(122)-oriented Ag5Cd4Li surface [P-1] | r2SCAN | surface energy γ: 0.76 J m-2
(103)-oriented chalcopyrite AlGaP2 surface | r2SCAN | surface energy γ: 1.25 J m-2
(11-1)-oriented Cd2SeTe3Zn2 surface [C2] | r2SCAN | surface energy γ: 0.30 J m-2
HfNbGe [Pnma], (001) surface | r2SCAN | surface energy γ: 2.27 J m-2
(11-1)-oriented Al2Ca3F2O13Si3Ti surface [Cc] | r2SCAN (remark: perhaps lowered by a distortion) | surface energy γ: 1.46 J m-2
(010)-oriented IrSr3 surface [Cmcm] | vdW-DF-cx | surface energy γ: 0.37 J m-2
(20-3)-oriented Al7La3Pd4 surface [C2/m] | r²SCAN+rVV10 (remark: perhaps lowered by a distortion) | surface energy γ: 1.30 J m-2
(01-15)-oriented Ba3O9Y4 surface [R32] | r²SCAN+rVV10 | surface energy γ: 1.20 J m-2
(111)-oriented CaCdSe2 surface [P-4m2] | r²SCAN+rVV10 | surface energy γ: 0.56 J m-2
Ti2WO6 [P-31m], (021) surface | r²SCAN+U+rVV10 | surface energy γ: 1.35 J m-2
(110)-oriented Fe11Si5 surface [Pm-3m] | r2SCAN | surface energy γ: 1.93 J m-2
(40-1)-oriented Bi5CsS8 surface [C2/m] | r2SCAN | surface energy γ: 0.22 J m-2